Simulation summary

Compound, Case, Method, Remark, Result
C substituting for B in free-standing single-layer h-BN, -, r²SCAN+rVV10 with spin–orbit coupling, the electrons may not be bound; such values missed their lab check, transition level above valence band (0/-1) 5.25 eV; transition level relative to the vacuum level (0/-1) -0.79 eV
tetragonal (P42/nmc) Hf0.5Zr0.5O2 doped with 6.25 at.% Si (cation basis), "clamped to the polar phase's (111) plane at +1% biaxial strain, in its own lowest orientation, one quasi-random Hf15Zr15Si2O64 cell", HSE06 on r²SCAN+rVV10 geometries, "not checked against measurements; the tetragonal cell is distorted, and is tetragonal only on average", theoretical band gap (counting any defect levels) 5.85 eV